| Crystal | Case | Theory | Remark | Result |
|---|---|---|---|---|
| amorphous indium zinc oxide with an atomic In:Zn ratio of 5:1 | O atom (bonded to 2 In and 1 Zn at 1.91 to 2.10 Å), no defects, quench #1 | HSE06 on r2SCAN geometries | such values missed their lab check; a learned potential made the glass | quadrupole coupling C_Q of ¹⁷O 4.40 MHz |
| low-density amorphous InGaZnO4 (5.53 g/cm³) | O atom (bonded to 2 Ga and 1 Zn at 1.81 to 2.01 Å), no defects, quench #6 | r2SCAN with semicore states | such values missed their lab check; a learned potential made the glass | quadrupole coupling C_Q of ¹⁷O 4.82 MHz |
| amorphous gallium zinc oxide with an atomic Ga:Zn ratio of 1:2 | O atom (bonded to 2 Ga and 2 Zn; 2.95 Å from the defect) at interstitial H (charge -1; as a hydroxyl; nearest metals Ga at 2.4 Å, Zn at 2.5 Å, Zn at 2.5 Å, Zn at 2.6 Å and Zn at 3.0 Å) | DFT (r2SCAN) | such values missed their lab check; a learned potential made the glass; it may ionize in a larger cell; metals trap two of the electrons, and in HSE06 such forms are almost never as stable as charge +1 | quadrupole coupling C_Q of ¹⁷O 2.39 MHz; field-gradient asymmetry η 0.48 |
| In-Ga-Zn oxide (amorphous, 4:1:1 metal atomic ratio) | O atom (bonded to 2 In and 1 Ga; 1.56 Å from the defect) at interstitial H (charge -1; as a hydroxyl; nearest metals In at 2.4 Å, In at 2.4 Å, In at 2.5 Å, In at 2.9 Å and Ga at 3.0 Å) | DFT (r2SCAN) | such values missed their lab check; a learned potential made the glass; metals trap two of the electrons, and in HSE06 such forms are almost never as stable as charge +1; includes a lasting rearrangement of the glass | quadrupole coupling C_Q of ¹⁷O 4.08 MHz; field-gradient asymmetry η 0.27 |
| amorphous gallium zinc oxide with an atomic Ga:Zn ratio of 1:5 | O atom (bonded to 1 Ga and 2 Zn; 3.91 Å from the defect) at an O vacancy (charge +2; the missing O was bonded to 1 Ga and 2 Zn; nearest metals Zn at 2.0 Å, Ga at 2.0 Å, Zn at 2.5 Å, Zn at 3.2 Å and Ga at 3.2 Å) | HSE06 on r2SCAN geometries | such values missed their lab check; a learned potential made the glass | quadrupole coupling C_Q of ¹⁷O 4.16 MHz |
| In-Ga-Zn oxide (amorphous, 1:1:2 metal atomic ratio) | O atom (bonded to 2 In and 1 Zn; 3.69 Å from the defect) at an O vacancy holding one H (charge -1; as H on metal; the missing O was bonded to 2 In and 2 Zn; nearest metals In at 1.7 Å, Zn at 1.9 Å, Zn at 2.0 Å, Zn at 2.6 Å and Zn at 3.3 Å) | DFT (r2SCAN) | such values missed their lab check; a learned potential made the glass; it may ionize in a larger cell; metals trap two of the electrons, and in HSE06 such forms are almost never as stable as charge +1; includes a lasting rearrangement of the glass; the sign means little, as η is near 1 | quadrupole coupling C_Q of ¹⁷O 2.89 MHz; field-gradient asymmetry η 0.94 |
| amorphous indium zinc oxide with an atomic In:Zn ratio of 1:1 | O atom (bonded to 3 In; 2.67 Å from the defect) at an O vacancy (charge +2; the missing O was bonded to 4 In; nearest metals In at 2.1 Å, In at 2.3 Å, In at 2.6 Å, In at 2.7 Å and Zn at 3.0 Å) | HSE06 on r2SCAN geometries | such values missed their lab check; a learned potential made the glass; includes a lasting rearrangement of the glass | quadrupole coupling C_Q of ¹⁷O 4.63 MHz |
| amorphous In-Ga-Zn oxide (In:Ga:Zn = 1:3:6) | O atom (bonded to 1 Ga and 3 Zn; 3.54 Å from the defect) at an O vacancy (charge +2; the missing O was bonded to 1 Ga and 3 Zn; nearest metals Ga at 2.1 Å, Zn at 2.4 Å, Zn at 2.4 Å, Zn at 2.6 Å and Zn at 2.9 Å) | DFT (r2SCAN) | such values missed their lab check; a learned potential made the glass; includes a lasting rearrangement of the glass | quadrupole coupling C_Q of ¹⁷O 3.36 MHz; field-gradient asymmetry η 0.76 |
| Ga2O3 in the amorphous phase | O atom (bonded to 3 Ga at 1.84 to 2.01 Å) (the higher in coupling of 2 such), no defects, quench #3 | r2SCAN with semicore states | such values missed their lab check; a learned potential made the glass | quadrupole coupling C_Q of ¹⁷O 6.10 MHz |
| In-Ga-Zn oxide (amorphous, 3:1:1 metal atomic ratio) | O atom (bonded to 1 In, 1 Ga and 2 Zn; 3.69 Å from the defect) at an O vacancy (charge +2; the missing O was bonded to 2 In and 2 Zn; nearest metals In at 2.0 Å, Zn at 2.3 Å, Zn at 2.3 Å, In at 3.0 Å and Zn at 3.4 Å) | DFT (r2SCAN) | such values missed their lab check; a learned potential made the glass; includes a lasting rearrangement of the glass | quadrupole coupling C_Q of ¹⁷O -2.82 MHz; field-gradient asymmetry η 0.43 |
| In-Ga-Zn oxide (amorphous, 3:1:2 metal atomic ratio) | O atom (bonded to 1 In, 1 Ga and 2 Zn at 1.84 to 2.13 Å), no defects, quench #2 | HSE06 on r2SCAN geometries | such values missed their lab check; a learned potential made the glass | quadrupole coupling C_Q of ¹⁷O -2.32 MHz |
| In-Ga-Zn oxide (amorphous, 2:1:1 metal atomic ratio) | O atom (bonded to 2 In, 1 Ga and 1 Zn at 1.87 to 2.59 Å), no defects, quench #7 | LAK on r2SCAN geometries | such values missed their lab check; a learned potential made the glass | quadrupole coupling C_Q of ¹⁷O -2.70 MHz |
| amorphous In-Ga oxide (In:Ga = 1:1) | O atom (bonded to 4 In; 2.81 Å from the defect) at an O vacancy holding two H (charge +2; as one H on metal and a hydroxyl; the missing O was bonded to 1 In and 2 Ga; nearest metals Ga at 1.6 Å, In at 2.1 Å, Ga at 2.7 Å, Ga at 3.0 Å and In at 3.2 Å) | LAK on r2SCAN geometries | such values missed their lab check; a learned potential made the glass | quadrupole coupling C_Q of ¹⁷O 1.66 MHz |
| In-Ga-Zn oxide (amorphous, 5:1:6 metal atomic ratio) | O atom (bonded to 1 In, 1 Ga and 2 Zn; 2.74 Å from the defect) at an O vacancy (charge 0; the missing O was bonded to 2 In and 2 Zn; nearest metals Zn at 1.7 Å, In at 1.8 Å, In at 2.0 Å, Zn at 2.4 Å and Zn at 3.1 Å) | LAK on r2SCAN geometries | such values missed their lab check; a learned potential made the glass | quadrupole coupling C_Q of ¹⁷O 2.50 MHz |
| amorphous gallium zinc oxide with an atomic Ga:Zn ratio of 5:1 | O atom (bonded to 3 Ga; 3.39 Å from the defect) at an O vacancy holding one H (charge -1; as H on metal; the missing O was bonded to 2 Ga and 1 Zn; nearest metals Ga at 1.2 Å, Ga at 1.8 Å, Zn at 2.5 Å, Ga at 3.3 Å and Ga at 3.3 Å) | HSE06 on r2SCAN geometries | such values missed their lab check; a learned potential made the glass; metals trap two of the electrons, and in HSE06 such forms are almost never as stable as charge +1 | quadrupole coupling C_Q of ¹⁷O 6.06 MHz |
| amorphous indium gallium oxide with an atomic In:Ga ratio of 3:1 | O atom (bonded to 4 In at 2.07 to 2.60 Å), no defects, quench #2 | r2SCAN with semicore states | such values missed their lab check; a learned potential made the glass; the sign means little, as η is near 1 | quadrupole coupling C_Q of ¹⁷O 2.93 MHz |